Calculated properties

Q: What does RPBE + harmonic transition-state theory on rescaled r²SCAN geometries and vibrations give for H hopping between interstitial positions in VSi2 in P6_222 (without tunneling correction, parallel to [001] (fastest direction), H2 pressure of 1 bar, dilute-solution approximation, ignoring compound precipitation) (remark: not checked against measurements)?
A: The log10 permeability in atoms/(m·s) at 100 °C is -0.4, the log10 permeability in atoms/(m·s) at 400 °C is 8.2 and the log10 permeability in atoms/(m·s) at 800 °C is 12.2.

Q: What does ωB97M-V//r²SCAN+rVV10 give for AlCl3 adsorbed on a bare GaN(10-10) slab (coverage 1.01 per nm², reacted: split into AlCl2 (on Ga and N) and Cl (on Ga), 1 Al-Cl bond opened) (remark: not checked against measurements; counts from the monomer, though the vapour can be largely dimers; other products may be lower)?
A: The reactive chemisorption energy, gas-phase reference (negative = exothermic) is -3.69 eV.

Q: What does r2SCAN give for an O atom (bonded to 2 In, 1 Ga and 1 Zn; 2.64 Å from the defect) at an O vacancy holding two H (charge +2; as one H on metal and a hydroxyl; the missing O was bonded to 3 In and 1 Ga; nearest metals Ga at 1.7 Å, In at 2.3 Å, In at 2.6 Å, In at 2.9 Å and In at 3.3 Å) in amorphous mixed oxide of indium, gallium and zinc in the atomic proportions 3:1:1 (remark: not checked against measurements; a learned potential made the glass; without the cell's charged background, about 0.2 eV higher per unit of positive charge; with the core hole its sign may differ)?
A: The initial-state contribution to the O 1s binding energy shift from the average over O atoms in the defect-free film is 0.24 eV and the initial-state O 1s core-level binding energy shift relative to the same atom in the defect-free structure is 0.07 eV.

Q: What does PBEsol on HSE06 geometries give for the V_Si–F_C pair in 4H-SiC in P6_3mc (4H polytype, charge -2, spin 1/2, on the hexagonal site of Si and the quasi-cubic site of C, about C1 symmetry, nucleus: Si with 4 C at 1.83 to 1.91 Å, 1.83 Å from the atom with the most spin)?
A: The net unpaired spin inside the atomic Voronoi polyhedron is 0.009 electrons.

Q: What does scalar-relativistic r²SCAN give for a neutral He atom interacting with a neutral In atom in vacuum (most stable electronic state found, plus sign indicates excess positive charge on the In side)?
A: The dipole moment μ at an interatomic distance of 0.7 Å is -2.49 D, the dipole moment μ at an interatomic distance of 0.8 Å is -3.13 D, the dipole moment μ at an interatomic distance of 0.9 Å is -3.33 D, the dipole moment μ at an interatomic distance of 1 Å is -3.23 D, the dipole moment μ at an interatomic distance of 1.1 Å is -3.03 D and the dipole moment μ at an interatomic distance of 1.2 Å is -2.80 D.

Task: estimate the HSE06 on r²SCAN geometries result for a Ga atom (bonded to 4 O at 1.82 to 1.84 Å) in amorphous InGaO_x (In/Ga = 1/1) (quenched structure 4, no defects) (remark: such values missed their lab check; a learned potential made the glass; the sign means little, as η is near 1).
Answer: quadrupole interaction constant C_Q of the ⁷¹Ga nucleus -5.4 MHz

Q: What does r²SCAN+rVV10 give for the band of the Sn-H stretch of SnH3 bonded to Si (the higher in wavenumber of 2 such; one mode per cell) at the reacting site after the step SnH4(g) → SnH3* + H* (at the two atoms of one dimer (bare Si and bare Si)) on clean Si(001)-(2×1) surface (simulation cell of 2.4 nm²) (remark: the product may have lower forms)?
A: The average length of the bonds undergoing the stretching vibration is 1.710 Å and the axial component of the bond's Cartesian interatomic force constant is 12.7 eV/Å².

Task: estimate the ωB97M-V//ωB97X-D3(BJ) result for gaseous GeCpCl2 (name: dichloro(cyclopentadienyl)germanium) (remark: not checked against measurements).
Answer: AEA (anion rearranges) 3.50 eV